harmonic transition-state theory on rev-vdW-DF2 run on HCl* → Cl* + H* on Mo(110) (remark: this method missed its lab check on barriers; probably too high; no saddle, as the path falls straight to the products) finished: log10(kf/s⁻¹) at 200 °C = 11.7, log10(kf/s⁻¹) at 300 °C = 12.0, log10(kf/s⁻¹) at 400 °C = 12.3, log10 of the reverse rate constant in s⁻¹ at 300 °C, per site at unit coverages = -8.1, log10 of the reaction probability per gas-surface collision at 300 °C = 0.0
r2SCAN ΔSCF run on gallium nitride (GaN), defect pair of a Ga monovacancy and O on the N site, charge -2, atom: O with 3 Ga at 1.89 to 1.90 Å, part of the defect (remark: such values missed their lab check) finished: O 1s core-level binding energy shift relative to substitutional O on the N site in charge state +1 = -1.93 eV, initial-state contribution to the O 1s core-level shift relative to substitutional O on the N site in charge state +1 = -2.24 eV, final-state contribution to the O 1s core-level shift relative to O on the N site in charge state +1 = 0.31 eV
PBEsol + Boltzmann transport with a constant mean free path run on filled skutterudite LaPt4Ge12, at the r2SCAN equilibrium geometry (remark: the same calculation in r2SCAN missed its lab check) finished: Hall carrier concentration nH at 295 K (from the magnitude of the mean RH) = 2.85 ×10²² cm⁻³, μ_Hall/ℓ (T = 295 K, MFP ℓ in nm) = 1.30 cm²/(V s)
r²SCAN run on hexagonal wurtzite GaN having Be on 12.5% of its cation sites and compensating vacancies on 4.17% of its N sites, stress-free, single Ga42Be6N46 special quasirandom structure, collective polarization reversal through the hexagonal-BN-like intermediate (remark: the same calculation in r2SCAN+rVV10 missed its lab check; real films switch at far lower fields) finished: intrinsic Ec from the steepest slope of the path (forward) = 41.9 MV/cm, backward intrinsic coercive field (maximum-slope estimate from the switching path) = 37.7 MV/cm
rev-vdW-DF2 run on an adlayer of tmeda on Co/Si-terminated CoSi2(110), 1.21 nm² cell, tmeda: tetramethylethylenediamine (remark: not checked against measurements) finished: mean energy of adsorption per adsorbed species at 0.8 nm⁻² (more negative = stronger binding, zero = unbound) = -1.50 eV, mean energy of adsorption per adsorbed species at 1.6 nm⁻² (more negative = stronger binding, zero = unbound) = -1.31 eV, mean energy of adsorption per adsorbed species at 2.5 nm⁻² (more negative = stronger binding, zero = unbound) = -1.02 eV
RPBE on r2SCAN+rVV10 geometries run on a shorted capacitor of tetragonal (P4mm) BaTiO3 (001) between Pt(001) electrodes, 17 cation planes thick, ending in BaO, at -1% biaxial strain, fcc Pt strained to fit the film, abrupt single-domain model (remark: the same calculation in r2SCAN+rVV10 missed its lab check; includes any change in the interface's bonding) finished: change in electron Schottky barrier height on polarization reversal (P away from minus toward the electrode) = -0.41 eV
r²SCAN run on cubic indium phosphide (InP) (space group F-43m), (111) intrinsic stacking fault, 2% biaxial tensile strain in the plane finished: normal displacement across the fault (positive for expansion) = 0.026 Å, potential energy offset for electrons across the fault, cation-face side minus anion-face side = 0.049 eV
HSE06 (partly with r2SCAN force constants) + T-matrix and Boltzmann transport run on α-alumina (space group R-3c), Se on the O site, 1e20 neutral defects per cm³ at 300 K, in the relaxation time approximation (remark: the same calculation in r2SCAN missed its lab check) finished: phonon frequency at 50% thermal conductivity accumulation = 4.0 THz, phonon mean free path at 50% cumulative thermal conductivity = 46 nm
PBEsol ΔSCF on r2SCAN geometries run on monoclinic hafnium oxide (space group P21/c), C interstitial defect, charge +2, atom: O with 1 C at 1.32 Å and 3 Hf at 2.25 to 2.49 Å, 1.3 Å from the defect (remark: such values missed their lab check) finished: ΔEB(O 1s) relative to the same site in the perfect lattice = 3.43 eV, O 1s core-level shift with respect to the site-averaged pristine bulk value = 3.20 eV
r2SCAN on HSE06 geometries run on InGaZnO4 (space group P2/m), N on O's site next to a vacancy of O, Ga and Zn ordered in rows, charge 0, spin 1/2, on the O site with 2 Ga and 2 Zn at a mean 1.99 Å and the O site with 2 Ga and 2 Zn at a mean 2.03 Å, about C1 symmetry, nucleus: In with 6 O at 2.15 to 2.23 Å, 3.64 Å from the atom with the most spin (remark: this charge is never the stable one) finished: ¹¹⁵In nuclear quadrupole coupling constant = 148 MHz, spin-up minus spin-down electron count in the atom's Voronoi cell = 0.005 electrons
r2SCAN+rVV10 run on one Sb adatom on free-standing graphene with a V2(H)4 divacancy, i.e. one H bonded to each of the 4 rim atoms, where the atom settles on the sheet (remark: this method missed its lab check) finished: d⊥ from the sheet mid-plane = 2.48 Å
r²SCAN run on hexagonal aluminum nitride (AlN) (space group P63mc), B4 structure, fully relaxed (pure) shear in the (11-20)[0001] system finished: lowest Christoffel eigenvalue ρv² over all propagation directions at 17.5% shear strain = 49.9 GPa, lowest Christoffel eigenvalue ρv² over all propagation directions at 24.5% shear strain = 7.0 GPa
r2SCAN ΔSCF on r2SCAN+rVV10 geometries run on bare RuAl(110), surface Al atom (bonded to 6 Ru and 4 Al, and to Cl of the adsorbate; 0.1 Å below the adsorbate-free surface's top heavy atom; one of 2 alike) beside reacted InCl3 (split into ClIn (on Ru) and 2 × Cl (on Al and Ru)), coverage 1.00 per nm² (remark: its lab check passed, but had no case like this; its calibration, in a metal, may not carry over; other products may be lower) finished: Al 2p3/2 XPS peak position on a Fermi-referenced binding-energy scale calibrated with one measured line = 72.28 eV
r2SCAN+rVV10 run on HfO2:Si (Pca2₁, Si on 6.25% of cation sites), (111) layer biaxially strained by -2%, one Hf30Si2O64 quasirandom cell, no configurational averaging finished: cell volume normalised by the number of cation sites = 32.28 Å^3, mean polar displacement of the anions from their fluorite sites = 0.231 Å, σ∥ (mean in-plane stress, tensile positive) = -7.9 GPa
r2SCAN ΔSCF on r2SCAN+rVV10 geometries run on bare β-Ga2O3(010), surface Ga atom (bonded to 3 O, and to C of the adsorbate; 0.1 Å below the adsorbate-free surface's top heavy atom) beside reacted hexafluoroacetylacetone (enol) (split into C5HF6O2 (on Ga and O) and H (on O)), coverage 0.73 per nm² (remark: its lab check passed, but had no case like this; the surface is metastable, as it has a lower form; its calibration, in a metal, may not carry over; other products may be lower) finished: Ga 2p3/2 binding energy (referenced to the vacuum level of the adsorbate-free surface, calibrated to one measured line) = 1123.42 eV
r²SCAN run on Mg3In (space group R-3m), r2SCAN structure finished: specific Sharvin conductance, (0001) plane = 0.584 ×10¹⁵ S/m², specific Sharvin conductance, (10-10) plane = 0.573 ×10¹⁵ S/m², specific Sharvin conductance, (11-20) plane = 0.577 ×10¹⁵ S/m², specific Sharvin conductance, (10-11) plane = 0.577 ×10¹⁵ S/m²
HSE06 ΔSCF on r2SCAN+rVV10 geometries run on β-Si3N4 (0001) facet functionalized with NH2 at 6.0/nm² and NH at 6.0/nm², O atom (in CH3O3S, which has no bond to the surface; bonded to S; accepting an H bond from N; one of 3 alike) of reacted MeSO3H (split into CH3O3S (with no bond to the surface) and H (on N)), 0.67 nm⁻² coverage (remark: its lab check passed, but had no case like this; other products may be lower) finished: O 1s binding energy (referenced to the vacuum level of the adsorbate-free surface, calibrated to one measured line) = 535.27 eV
rev-vdW-DF2 run on Ta_Rh defect 1.2 Å below the Rh(110) surface finished: perpendicular height of tantalum measured from the outermost atoms of the clean surface = -1.12 Å, off-site relaxation distance of tantalum = 0.09 Å, shortest Ta–Rh distance = 2.61 Å, Bader charge on Ta = 1.44 e, largest host-lattice atomic displacement u_max = 0.06 Å
r2SCAN+rVV10 run on antipolar o-HfO2 (Pbca) with 3.12% Ca cation substitution compensated by 1.56% vacancies on the O sublattice, 0 GPa, Hf31CaO63 quasirandom supercell, single configuration finished: cell volume normalised by the number of cation sites = 33.08 Å^3
PBE0-D3(BJ) on r2SCAN+rVV10 geometries run on sp²-hybridized amorphous BN, one Xe atom, lowest-energy site in one cell, centered 3.22 Å from the nearest atom of the pristine glass, shortest contact Xe–B 3.23 Å (remark: not checked against measurements; the glass is a bond-switching model) finished: solution energy (relative to the free gas, negative if bound) = -0.45 eV
r²SCAN run on 4H-SiC (P63mc) with As on 0.781% of the Si sites (3.8×10²⁰ cm⁻³), periodic array of neutral dopants, site beside 4 C (quasi-cubic), at the undoped r2SCAN lattice, site symmetry 3m, no spin-orbit coupling (remark: not checked against measurements; another form is close in energy, and other methods may prefer it) finished: impurity potential seen by electrons 0.00 eV from EC at a crystal momentum transfer of 1.18 Å⁻¹ (rms matrix element × V_cell) = 19 eV Å³
HSE run on Si dangling bond with mixed back-bonding (two O, one Si) near SiO2-covered Si(001), model 2, d_int = 0.9 Å (in a-SiO2, from interface #1) (remark: one site in one model; the defect moves or rebonds away from this site) finished: net magnetic moment (spin only) in charge state +1 = 0.00 μ_B, shortest bond length of the Si atom, to O, charge state +1 = 1.628 Å, Q(Si) from IAO analysis, charge state +1 = 1.48 e
ωB97M-V//PBE0-D3(BJ) run on gas-phase reaction BH(NMe2)2 → BH(NMe2) + NMe2 (remark: not checked against measurements) finished: bond dissociation enthalpy (BDE) at 298 K = 475.0 kJ/mol, Gibbs energy change on reaction at 298 K and 1 bar = 417 kJ/mol, Gibbs energy change on reaction at 500 K and 1 bar = 377 kJ/mol, Gibbs energy change on reaction at 700 K and 1 bar = 338 kJ/mol
HSE06 on r2SCAN geometries run on amorphous 1:1:4 indium-gallium-zinc oxide, 12 In atoms, defect-free quenched configuration #2 (remark: such values missed their lab check, which had only other elements; a learned potential made the glass) finished: average absolute nuclear quadrupole coupling constant C_Q of ¹¹⁵In across all sites = 199 MHz, mean absolute ¹¹⁵In quadrupolar coupling constant C_Q over the 5 sites coordinated by 5 O atoms = 223 MHz, mean absolute ¹¹⁵In quadrupolar coupling constant C_Q over the 7 sites coordinated by 6 O atoms = 182 MHz